tetragonal Fe2CoNi intermetallic (P4/mmm) by DFT-PBEsol => formation enthalpy 0.01 eV per atom
trigonal TiMo3Al2C2 (titanium molybdenum aluminum carbide) (P3m1) by DFT-PBEsol => formation enthalpy -0.40 eV per atom
orthorhombic Sc3AlB2N6 (Amm2) by r2SCAN+rVV10 (remark: doubtful: it includes the strain energy of another functional's geometry) => formation enthalpy -0.90 eV per atom
monoclinic SiGe5P8 (Pm) by PET-MAD-S 1.6 (machine-learned potential) => formation enthalpy 0.20 eV per atom
orthorhombic W2TeO9 (Imma), Imma ordering, 44% unlike pairs by DFT (LDA) (remark: doubtful: it includes the strain energy of another functional's geometry) => formation enthalpy -1.95 eV per atom
In3Cu5O4 (C2/m) by DFT-PBEsol => formation enthalpy -0.42 eV per atom
tetragonal Ag2CaH2Cl2 (P4/mmm) by PET-MAD-S 1.6+D3(BJ) (machine-learned potential) => formation enthalpy -0.49 eV per atom
delta′-NbN by DFT-PBE => formation enthalpy -1.15 eV per atom [lab value: NbN (ε, hexagonal, P63/mmc): formation enthalpy = -234 kJ/mol]
monoclinic Zn2Ta2O7 (zinc tantalum oxide) (C2/m) by DFT-PBE => formation enthalpy -2.27 eV per atom
orthorhombic LaTaO4 (lanthanum tantalum oxide) (Pmn21) by DFT-r2SCAN => formation enthalpy -3.27 eV per atom
rhombohedral MoRe3S4Te4 (R3m) by PET-MAD-S 1.6 (machine-learned potential) => formation enthalpy -0.53 eV per atom
orthorhombic Ba3HfZr2O9 (barium hafnium zirconium oxide) (Cmmm) by DFT-PBE => formation enthalpy -3.34 eV per atom